crystal, space group, case, method, remark, result
TiMnGe, P-62m, "neutral Ge vacancy, site 1a at 0 0 0, Ge-rich", r²SCAN, -, defect formation enthalpy ΔHf 1.98 eV
Pd5Al3, Pbam, "(201) facet, terminated by PdAl over Pd", r²SCAN, -, displacement of surface aluminum atoms away from the middle of the slab -0.09 Å; displacement of surface palladium atoms away from the middle of the slab -0.04 Å
Sr4As2O, I4/mmm, "(101) surface, ending in half a plane of SrO over Sr", r²SCAN+rVV10, -, computed energy gap at the surface 1.13 eV
Na2MgSi5O12 clinopyroxene, -, "Mg on the Si site (Mg_Si), site 2f at 0.5 0.85 0.25", HSE06, further charges may be stable, transition level ε(2-/-) measured from the VBM 1.56 eV; transition level ε(2-/-) measured down from the CBM 5.44 eV